D022 tantalum trialuminide (I4/mmm), V_Al[0] center (site 1 of 2), 36-atom cell by DFT-PBE → mean outward displacement of first-shell atoms from the defect site -0.030 angstrom, maximum displacement of a host atom from its unrelaxed position 0.065 angstrom
Zr2Zn (I4/mmm), V_Zn[0] center, 27-atom cell by DFT (LDA) → mean outward displacement of first-shell atoms from the defect site 0.013 angstrom, maximum displacement of a host atom from its unrelaxed position 0.195 angstrom
NbTaN (P31m), V_N[0] center (site 1 of 2), 27-atom cell by DFT-PBE → mean outward displacement of first-shell atoms from the defect site 0.007 angstrom, maximum displacement of a host atom from its unrelaxed position 0.021 angstrom
tsumoite (bismuth monotelluride), Te_Bi[0] center (site 3 of 3), 36-atom cell by PBE+D3(BJ) → mean outward displacement of first-shell atoms from the defect site 0.064 angstrom, maximum displacement of a host atom from its unrelaxed position 0.066 angstrom
AlGa3As4 (Pm), V_Ga[0] center (site 5 of 6), 32-atom cell by DFT-PBEsol → mean outward displacement of first-shell atoms from the defect site -0.242 angstrom, maximum displacement of a host atom from its unrelaxed position 0.285 angstrom
AlB2N3 (Cmc21), V_Al[0] center, 48-atom cell by DFT-PBE → mean outward displacement of first-shell atoms from the defect site 0.057 angstrom, maximum displacement of a host atom from its unrelaxed position 0.169 angstrom
Mn2MoSi (Fm-3m), Mn_Si[0] center, 32-atom cell by DFT-PBEsol → mean outward displacement of first-shell atoms from the defect site -0.002 angstrom, maximum displacement of a host atom from its unrelaxed position 0.010 angstrom
Al2Ga4As5Sb (P3m1), As_Ga[0] center (site 4 of 4), 36-atom cell by DFT-PBE → mean outward displacement of first-shell atoms from the defect site 0.124 angstrom, maximum displacement of a host atom from its unrelaxed position 0.131 angstrom
shandite (Pb2Ni3S2), V_Pb[0] center (8-fold site), 28-atom cell by DFT-r2SCAN → mean outward displacement of first-shell atoms from the defect site 0.040 angstrom, maximum displacement of a host atom from its unrelaxed position 0.048 angstrom
SnZnTi2 (Pmmm), V_Ti[0] center, 32-atom cell by DFT-PBEsol → mean outward displacement of first-shell atoms from the defect site -0.032 angstrom, maximum displacement of a host atom from its unrelaxed position 0.110 angstrom
SnCu2MgTe4 (I-4), Mg_Sn[0] center, 32-atom cell by DFT-PBE → mean outward displacement of first-shell atoms from the defect site -0.035 angstrom, maximum displacement of a host atom from its unrelaxed position 0.084 angstrom
BiSbSeTe2 (P1), V_Sb[0] center (next to 4 Se and 2 Te), 30-atom cell by PBE+D3(BJ) → mean outward displacement of first-shell atoms from the defect site 0.159 angstrom, maximum displacement of a host atom from its unrelaxed position 0.890 angstrom
Al2CuCo (P4/mmm), V_Co[0] center, 32-atom cell by DFT-PBEsol → mean outward displacement of first-shell atoms from the defect site -0.059 angstrom, maximum displacement of a host atom from its unrelaxed position 0.060 angstrom
SiGe7 (Amm2), neutral Ge vacancy (site 4 of 5), 32-atom cell by DFT-PBE → mean outward displacement of first-shell atoms from the defect site -0.319 angstrom, maximum displacement of a host atom from its unrelaxed position 0.390 angstrom
Sn2Pb3S3Se2 (Cm), V_Pb[0] center (site 2 of 3), 30-atom cell by DFT-PBEsol → mean outward displacement of first-shell atoms from the defect site 0.147 angstrom, maximum displacement of a host atom from its unrelaxed position 0.228 angstrom
SiGe (C2/c), V_Ge[0] center, 32-atom cell by DFT-r2SCAN → mean outward displacement of first-shell atoms from the defect site -0.384 angstrom, maximum displacement of a host atom from its unrelaxed position 1.175 angstrom
Mo2WSi6 (C222), W_Mo[0] center, 36-atom cell by DFT-PBEsol → mean outward displacement of first-shell atoms from the defect site 0.004 angstrom, maximum displacement of a host atom from its unrelaxed position 0.008 angstrom
MoOSe (P213), V_Se[0] center, 24-atom cell by DFT-PBEsol → mean outward displacement of first-shell atoms from the defect site 0.153 angstrom, maximum displacement of a host atom from its unrelaxed position 0.629 angstrom
GaIn2P3 (P3m1), V_Ga[0] center, 24-atom cell by DFT-r2SCAN → mean outward displacement of first-shell atoms from the defect site -0.054 angstrom, maximum displacement of a host atom from its unrelaxed position 0.331 angstrom
SnSi3Ge4 (P-4m2), V_Si[0] center (site 2 of 2), 32-atom cell by DFT-PBE → mean outward displacement of first-shell atoms from the defect site -0.239 angstrom, maximum displacement of a host atom from its unrelaxed position 0.266 angstrom
SnTiS4 (P-3m1), V_Sn[0] center, 24-atom cell by PBE+D3(BJ) → mean outward displacement of first-shell atoms from the defect site -0.276 angstrom, maximum displacement of a host atom from its unrelaxed position 1.747 angstrom
OsBe3Mn4Ti8 (Pm-3m), Be_Mn[0] center (site 1 of 2), 32-atom cell by DFT-PBE → mean outward displacement of first-shell atoms from the defect site 0.008 angstrom, maximum displacement of a host atom from its unrelaxed position 0.043 angstrom
FeB-type TiSi (Pnma), neutral Ti vacancy, 32-atom cell by DFT-PBEsol → mean outward displacement of first-shell atoms from the defect site -0.095 angstrom, maximum displacement of a host atom from its unrelaxed position 0.134 angstrom
α-silicon nitride (P31c), V_N[0] center (site 1 of 4), 28-atom cell by DFT-PBE → mean outward displacement of first-shell atoms from the defect site -0.046 angstrom, maximum displacement of a host atom from its unrelaxed position 0.194 angstrom
TaSi3C4 (P3m1), neutral C vacancy (site 2 of 4), 32-atom cell by DFT-PBE → mean outward displacement of first-shell atoms from the defect site -0.089 angstrom, maximum displacement of a host atom from its unrelaxed position 0.332 angstrom
PbSiGe2 (R3m), neutral Ge vacancy (next to 3 Pb and 1 Si), 28-atom cell by DFT-PBEsol → mean outward displacement of first-shell atoms from the defect site -0.443 angstrom, maximum displacement of a host atom from its unrelaxed position 0.521 angstrom
NaCsH2O2 (Pm), V_Na[0] center, 48-atom cell by DFT-PBE → mean outward displacement of first-shell atoms from the defect site 1.233 angstrom, maximum displacement of a host atom from its unrelaxed position 1.926 angstrom
delafossite copper scandium oxide (R-3m), V_Cu[0] center, 28-atom cell by DFT-PBEsol → mean outward displacement of first-shell atoms from the defect site 0.029 angstrom, maximum displacement of a host atom from its unrelaxed position 0.154 angstrom
Ti5Si3 (P63/mcm), neutral Ti vacancy (8-fold site), 32-atom cell by DFT-PBEsol → mean outward displacement of first-shell atoms from the defect site -0.068 angstrom, maximum displacement of a host atom from its unrelaxed position 0.123 angstrom
AlGaO3 (R3c), neutral Al vacancy, 40-atom cell by DFT-PBE → mean outward displacement of first-shell atoms from the defect site 0.176 angstrom, maximum displacement of a host atom from its unrelaxed position 0.289 angstrom
cubic copper diselenide, V_Cu[0] center, 24-atom cell by DFT-PBEsol → mean outward displacement of first-shell atoms from the defect site 0.021 angstrom, maximum displacement of a host atom from its unrelaxed position 0.054 angstrom
WTaS3Se (P3m1), S_Se[0] center, 24-atom cell by PBE+D3(BJ) → mean outward displacement of first-shell atoms from the defect site -0.023 angstrom, maximum displacement of a host atom from its unrelaxed position 0.023 angstrom